Simulation summary

O-vacancy defect near the interface of an amorphous La2O3 film on amorphous SiO2, 6.0 Å into the amorphous SiO2 from interface 1 by r²SCAN (remark: one site in one model; one charge is only metastable; the same calculation in HSE06 missed its lab check) => +2/+1 CTL referenced to the VBM of amorphous La2O3 -0.11 eV, +2/0 CTL referenced to the VBM of amorphous La2O3 -0.38 eV, +1/0 CTL referenced to the VBM of amorphous La2O3 -0.64 eV, 0/-1 CTL referenced to the VBM of amorphous La2O3 5.34 eV, 0/-2 CTL referenced to the VBM of amorphous La2O3 4.48 eV